tetragonal Ag2CuSbTe4(100) surface (I-42m, #121), 9.3 Å thin film
functional: r2SCAN
D(E) averaged from about 0.2 eV below to about 0.2 eV above EF: 0.572 states/eV per atom